First-principles data

Compound  Space group  Functional  Remark  Energy of mixing from GaN and GaP in the P63mc structure [meV/atom]
Ga2PN  P3m1  DFT-PBE  doubtful: the cell and its end members may not have kept one structure  261.7
Ga3P2N  Cmc21  revPBE+D3(BJ)  doubtful: it includes the strain energy of another functional's geometry  76.62
Ga4P3N  P3m1  DFT-PBE  doubtful: the cell and its end members may not have kept one structure  174.5